{"formula": "Th2N2Te", "sg": "I4/mmm, No. 139", "case": "n-type conduction", "xc": "HSE06 + spin-orbit coupling", "peak relaxation-time-normalized power factor at 300 K [×10¹⁰ W/(m K² s)]": 17, "peak relaxation-time-normalized power factor at 600 K [×10¹⁰ W/(m K² s)]": 37, "peak relaxation-time-normalized power factor at 900 K [×10¹⁰ W/(m K² s)]": 57}
{"formula": "As2TeSe2", "sg": "R-3m, No. 166", "case": "n-type conduction", "xc": "HSE06 + spin-orbit coupling", "highest power factor normalised by the relaxation time at 300 K with a Seebeck coefficient of magnitude no less than 100 microvolts per K [×10¹⁰ W/(m K² s)]": 7.3, "highest power factor normalised by the relaxation time at 600 K with a Seebeck coefficient of magnitude no less than 100 microvolts per K [×10¹⁰ W/(m K² s)]": 44}
{"formula": "NiSiTe", "sg": "Pca2_1, No. 29", "case": "n-type conduction", "xc": "HSE06 + spin-orbit coupling", "peak relaxation-time-normalized power factor at 300 K [×10¹⁰ W/(m K² s)]": 1.7, "peak relaxation-time-normalized power factor at 600 K [×10¹⁰ W/(m K² s)]": 6.6, "peak relaxation-time-normalized power factor at 900 K [×10¹⁰ W/(m K² s)]": 10}
{"formula": "YCd4O(BO3)3", "sg": "Cm, No. 8", "case": "n-type conduction", "xc": "HSE06 + spin-orbit coupling", "peak relaxation-time-normalized power factor at 300 K [×10¹⁰ W/(m K² s)]": 2.6, "peak relaxation-time-normalized power factor at 600 K [×10¹⁰ W/(m K² s)]": 7.4, "peak relaxation-time-normalized power factor at 900 K [×10¹⁰ W/(m K² s)]": 13}
{"formula": "La4N2Se2S", "sg": "C2/m, No. 12", "case": "free holes", "xc": "r2SCAN + spin-orbit coupling", "remark": "The undoped crystal's own electrons and holes change the coefficient by 10 μV/K or more up to 10¹⁸ per cm³ at 900 K, and the second set's often at heavier doping and lower temperature too. Those values hang on the gap, and on giving electrons and holes the same relaxation time. r2SCAN usually makes a gap too narrow. HSE06 gives these bands a gap of 1.62 eV", "peak relaxation-time-normalized power factor at 300 K [×10¹⁰ W/(m K² s)]": 4.5, "peak relaxation-time-normalized power factor at 600 K [×10¹⁰ W/(m K² s)]": 12, "peak relaxation-time-normalized power factor at 900 K [×10¹⁰ W/(m K² s)]": 18}
{"formula": "NaCl-type thulium bismuthide", "case": "n-type conduction", "xc": "DFT-HSE06", "peak relaxation-time-normalized power factor at 300 K [×10¹⁰ W/(m K² s)]": 1.1, "peak relaxation-time-normalized power factor at 600 K [×10¹⁰ W/(m K² s)]": 4.4, "peak relaxation-time-normalized power factor at 900 K [×10¹⁰ W/(m K² s)]": 9.7}
{"formula": "Li8N2Se", "sg": "I4_1md, No. 109", "case": "n-type conduction", "xc": "HSE06 + spin-orbit coupling", "peak relaxation-time-normalized power factor at 300 K [×10¹⁰ W/(m K² s)]": 8.5, "peak relaxation-time-normalized power factor at 600 K [×10¹⁰ W/(m K² s)]": 24, "peak relaxation-time-normalized power factor at 900 K [×10¹⁰ W/(m K² s)]": 34}
{"formula": "Tl2SiSe3", "sg": "P-1", "case": "electrons", "xc": "r2SCAN + spin-orbit coupling", "peak relaxation-time-normalized power factor at 300 K [×10¹⁰ W/(m K² s)]": 20, "peak relaxation-time-normalized power factor at 600 K [×10¹⁰ W/(m K² s)]": 39, "peak relaxation-time-normalized power factor at 900 K [×10¹⁰ W/(m K² s)]": 47}